Simulation summary

ClN₃Pb (#11) by PBEsol => bulk elastic modulus 47 GPa
N₂Sc₃Sn₂Ti (#156) by mBEEF => density of states N(E) averaged over approximately EF ± 0.2 eV 0.386 states/eV per atom
CoFe₂Pd (#65), +0.5% isotropic strain within the (001) plane by PBEsol => atomic volume 12.2 Å³/atom
C₆Ir₂Mg (#65) by r²SCAN => density of states N(E) averaged over approximately EF ± 0.4 eV 0.525 states/eV per atom